Calculations on Ga₅Al₂ in C2/c, monoclinic with r2SCAN meta-GGA yield an elastic constant (C11) of 75.3 GPa, an elastic constant (C12) of 47.7 GPa, an elastic constant (C13) of 65.9 GPa, an elastic constant (C22) of 116 GPa, an elastic constant (C23) of 51.3 GPa and an elastic constant (C33) of 65.8 GPa.
Calculations on CaMg₆Zn₆ in P6/mmm, hexagonal with r2SCAN meta-GGA yield an absorption of a small sphere in water (400 to 700 nm) of 8.6 μm²/μm³ and an absorption of a small sphere in water (700 to 1350 nm) of 2.4 μm²/μm³.